First-principles data

amorphous SiO2 surface carrying 4.1 × 10¹⁴ OH/cm², band of the O-H stretch of hydrogen-bonded OH bonded to Si (one mode per cell) at the reacting site after the step O-H* + O-HfBr3* → (O)2HfBr2* + HBr (earlier: HfBr4 binds at O-H and loses Br as HBr), supercell cross-section 1.5 nm²; r2SCAN+rVV10 (remark: such values missed their lab check in r2SCAN+rVV10; one small patch, and a learned potential made the glass; the product may have lower forms); harmonic vibrational wavenumber ν̃ 3569 cm⁻¹; harmonic wavenumber after deuteration (H → D) 2603 cm⁻¹